Simulation summary

Task: estimate the DFT-HSE06 result for Li₂CaSnBr₆ (space group R3, No. 146).
Answer: calculated least direct gap 4.06 eV, calculated band gap with spin-orbit coupling 3.93 eV and calculated least direct gap with spin-orbit coupling 3.98 eV

Q: What does DFT-r2SCAN give for Ba4N12Te (space group R-3)?
A: The formation energy is -0.53 eV per atom.

Q: What does DFT-r2SCAN give for Ba2EuReO6 (space group I4/m)?
A: The calculated band gap with spin-orbit coupling is 0.00 eV.

Task: estimate the r2SCAN + SOC result for K₃BiSe₃ (space group P2₁3, No. 198).
Answer: valence spin splitting 18 meV, conduction spin splitting 0.00 meV and conduction spin splitting coefficient α 0.07 eV Å

Q: What does DFT-r2SCAN give for LaCu2Zn5 (space group Immm)?
A: The nearest neighbours (Cu–Zn) is 2.37 Å and the nearest neighbours (La–Cu) is 3.11 Å.

Task: estimate the r2SCAN+rVV10 result for C₄H₈N₁₀O₆ (space group P2₁/c, No. 14).
Answer: formation energy -0.27 eV per atom

Q: What does DFT-r2SCAN give for Mg₃Au₂Ga₂ (space group Cmmm, No. 65)?
A: The colour CIELAB (L*) is 90, the colour CIELAB (a*) is 1, the colour CIELAB (b*) is 1 and the colour CIELAB (C*) is 2.

Q: What does r2SCAN+rVV10 give for Ag2PbNpCl8 (space group P-1)?
A: The sizes of spin moments (with spin-orbit coupling, Np) is 2.72 μB and the net spin moment (with spin-orbit coupling) is 2.87 μB per formula unit.

Q: What does r2SCAN+rVV10 give for K₂SBr₂Cl₄ (space group I4/m, No. 87)?
A: The distance to the next valence band is 0.55 eV.

Task: estimate the DFT-r2SCAN result for Sc₅Au₄In (space group P4/mmm, No. 123).
Answer: states at the Fermi level 0.63 per eV per atom

Q: What does DFT-r2SCAN give for Mg5Ag5Zn2 (space group R-3m)?
A: The mean Bader basin volume (Mg) is 6.8 Å³, the mean Bader basin volume (Ag) is 28.8 Å³ and the mean Bader basin volume (Zn) is 19.8 Å³.

Q: What does DFT-r2SCAN give for Hf2Cu2Ga3 (space group Cmcm)?
A: The electrons per atom (filled shells, Hf 5d) is 3.1, the band centre from the Fermi level (filled shells, Hf 5d) is -2.22 eV, the electrons per atom (filled shells, Cu 3d) is 9.7, the band centre from the Fermi level (filled shells, Cu 3d) is -3.50 eV, the electrons per atom (filled shells, Ga 4s) is 1.1 and the band centre from the Fermi level (filled shells, Ga 4s) is -7.16 eV.

Q: What does DFT-HSE06 give for GdRuO4 (space group C2/c)?
A: The calculated band gap is 2.20 eV.

Task: estimate the r2SCAN+rVV10 result for LaY3Bi4 (space group Cmmm).
Answer: states at the Fermi level per eV per atom of its element (La 5d) 0.14, states at the Fermi level per eV per atom of its element (La 4f) 0.033, states at the Fermi level per eV per atom of its element (Y 4d) 0.12, states at the Fermi level per eV per atom of its element (Bi 6s) 0.00 and states at the Fermi level per eV per atom of its element (Bi 6p) 0.079

Task: estimate the r2SCAN shifted to the HSE06 gap + SOC result for Pb2(CO3)(S2O3) (space group Pnma).
Answer: onset of direct absorption at 1 per μm 3.78 eV, calculated onset above band gap 0.43 eV, onset of direct absorption at 10 per μm 4.05 eV, direct absorption at 589 nm 0.00 per μm and efficiency of an ideal solar cell 0.5 μm thick by direct absorption 0.4 %

Task: estimate the r2SCAN+rVV10 result for ZrTe₂ (zirconium ditelluride) (space group C2/m, No. 12).
Answer: elastic constant (C46) -4.2 GPa

Q: What does r2SCAN+rVV10 give for Fr₄As₂S₅ (space group Cm, No. 8)?
A: The formation energy is -0.96 eV per atom.

Task: estimate the r2SCAN+rVV10 result for the 121Sb Mössbauer spectrum of C6H24Cl6N3Sb (space group P-1).
Answer: isomer shift against InSb (Sb) -7.52 mm/s, quadrupole coupling (Sb) 7.44 mm/s, field gradient Vzz (Sb) -17.0 ×10²¹ V/m² and field gradient's asymmetry (Sb) 0.24

Q: What does r2SCAN+rVV10 give for C₈H₁₄Cl₅InN₆O₃ (space group P1̄, No. 2)?
A: The nearest neighbours (O–H) is 0.98 Å, the nearest neighbours (N–H) is 1.02 Å, the nearest neighbours (C–H) is 1.08 Å, the nearest neighbours (C–O) is 1.22 Å, the nearest neighbours (C–N) is 1.32 Å and the nearest neighbours (H–Cl) is 2.15 Å.

Q: What does DFT-r2SCAN give for Ca5ScMg6 (space group Immm)?
A: The elastic constant (C11) is 62.4 GPa, the elastic constant (C12) is 24.1 GPa, the elastic constant (C13) is 1.5 GPa, the elastic constant (C22) is 42.1 GPa, the elastic constant (C23) is 23.0 GPa and the elastic constant (C33) is 63.1 GPa.

Q: What does DFT-HSE06 give for ZrSe₂S (space group P2₁/m, No. 11)?
A: The calculated band gap is 1.27 eV.

Task: estimate the DFT-r2SCAN result for CaCuAl₃ (space group I4mm, No. 107).
Answer: states at the Fermi level 0.34 per eV per atom

Task: estimate the r2SCAN+rVV10 result for SnBi₃ (space group Pmmn, No. 59).
Answer: mean Bader basin volume (Sn) 30.3 Å³ and mean Bader basin volume (Bi) 34.5 Å³

Task: estimate the r2SCAN+rVV10 shifted to the HSE06 gap result for Rb₂MnSiTe₄ (space group I4̄2m, No. 121).
Answer: calculated onset above band gap 0.42 eV, onset of direct absorption at 10 per μm 2.74 eV, direct absorption at 589 nm 0.00 per μm and efficiency of an ideal solar cell 0.5 μm thick by direct absorption 13.2 %